With DFT (r2SCAN), we obtain for the nitrogen–nickel complex (N_Si–Ni_i) in diamond cubic silicon (Cs geometry, charge q = +1) (remark: the structure may be metastable in r2SCAN; further local modes may be missing) a mean bond length d_N–Si from the defect N to its 3 nearest Si atoms (64-atom host supercell, 1×1×1 k-mesh) of 1.925 angstrom and a net integrated spin magnetization of 0 μB.